crystal  symmetry  case  theory  electronic DOS in a window of about ±0.4 eV centered on the Fermi energy [states/eV per atom]
CGe$_{7}$Si$_{8}$  Pm  gallium-on-silicon substitution (site 4 of 8), x_Ga = 12.5%  TM  0.156